Simulation summary

gaseous BH3(CO) | PBE0-D3(BJ) | dipole moment of the molecule, μ: 1.33 D | energy of the highest-lying occupied molecular orbital: -9.59 eV | calculated E_LUMO − E_HOMO: 8.22 eV | zero-point vibrational energy (ZPVE): 96.3 kJ/mol | molar entropy under standard conditions of pressure, 298 K: 250 J/(mol K) | strongest infrared absorption peak, harmonic wavenumber: 2243 cm-1